Computed values

- clean CoSi2(111) surface terminated by a Si-Co-Si trilayer, etch step SF6(g) → 3 F (each on 1 Si) + SF3 (near the surface, with no covalent bond to it), where the SF3 is held as a cation (SF6 breaking its S-F bond), 1.10 nm² cell: r²SCAN+rVV10 F-S distance at the transition state (a bond that the reaction breaks) 1.85 Å, lower bound on the transition state's imaginary frequency 455 cm-1